FeCo4Pt [Amm2] was studied in PBEsol+DMFT, where its calculated band gap equals 0.00 eV.
K2ZnCdF6 [P4/mmm] (1 + 1 superlattice) was studied in mBJ, where its calculated band gap equals 6.48 eV.
Within DFT-PBEsol, ordered Hf₃Sn₀.₅Ge₀.₅N [C2/m] (periodic 2/2 multilayer) is found to have a calculated band gap of 0.00 eV.
Within DFT-HSE06, TiNiGe [Pnma] is found to have a calculated band gap of 0.00 eV.
A sheet of Mg₂Ga₂S₅ (2L, θ = 0°, S aligned over a deeper S atom) was studied in MS0, where its calculated band gap equals 2.00 eV.
Cu₆InSn [P4/nmm] (periodic 2/2 multilayer) was studied in DFT-HSE06, where its calculated band gap equals 0.00 eV.
Within TASK, Ga₂TeSSe [Cc] is found to have a calculated band gap of 2.60 eV.
Nb6TlIn [Pm-3] (1 + 1 superlattice) was studied in DFT-PBEsol, where its calculated band gap equals 0.00 eV.
Within DFT (LDA), Zr3Ti3Sn2 [P-3m1] (2 + 2 superlattice) is found to have a calculated band gap of 0.00 eV.
Within sX-LDA, a sheet of Te₂As₂S (two monolayers in the same orientation, tellurium above sulfur) is found to have a calculated band gap of 0.99 eV.
Within DFT-r2SCAN, Co₂PtGa₃ [P4/mmm] is found to have a calculated band gap of 0.00 eV.
Within DFT-HSE06, LaTaO₄ [P2/c] is found to have a calculated band gap of 5.48 eV.
La₂FeRuGe₂ [P4̄m2] (periodic 1/1 multilayer) was studied in DFT-HSE06, where its calculated band gap equals 0.00 eV.
Within rVV10, a sheet of Mn₂Ga₂Se₅ (2L, parallel orientation, Se eclipsing Se) is found to have a calculated band gap of 0.00 eV.
Within DFT-PBEsol, HfLi₂Au₂Hg [Cm] is found to have a calculated band gap of 0.00 eV.
Within optB88-vdW, Pd₂In₃ [P3̄m1] is found to have a calculated band gap of 0.00 eV.
Within HISS, CoInSn [P4/nbm] (periodic 2/2 multilayer) is found to have a calculated band gap of 0.00 eV.
Within DFT-r2SCAN, ordered HfAuIn₀.₅Ga₀.₅ [R3m] (periodic 2/2 multilayer) is found to have a calculated band gap of 0.55 eV.
Within AM05, RuBC [Pmm2] (1 + 1 superlattice) is found to have a calculated band gap of 0.00 eV.
Within DFT-HSE06, BaPtGaSnGe [Amm2] (periodic 2/2 multilayer) is found to have a calculated band gap of 0.00 eV.
MgAl₂Se₂S₂ [C2] (periodic 1/1 multilayer) was studied in DFT-HSE06, where its calculated band gap equals 3.90 eV.
In₂Al₂PNSb₂ [Pmm2] (periodic 1/1 multilayer) was studied in DFT-HSE06, where its calculated band gap equals 0.00 eV.
Within v2-sregTM, V₂CrAl [P4₂/mmc] is found to have a calculated band gap of 0.00 eV.
YTaIr₂Sb₂ [Pmn2₁] was studied in DFT-HSE06, where its calculated band gap equals 1.50 eV.